ordered MoSe₀.₂₅Te₁.₇₅ (space group P3m1, trigonal), +0.5% biaxial strain parallel to (0001) by HSE06@PBE → calculated Eg 0.8 eV
CsLaSn₂O₆ (cesium lanthanum tin oxide) (space group I4̄2m, tetragonal) by DFT (PBE) → cell volume per atom 15 Å^3/atom